Computed values

With rev-vdW-DF2, we obtain for NH adsorbed on Si-terminated t-MoSi₂(112) a shortest N–Si bond length between adsorbate and surface of 1.79 angstrom, a shortest N–Mo bond length between adsorbate and surface of 2.27 angstrom and a r(N–H) within the adsorbate of 1.02 angstrom.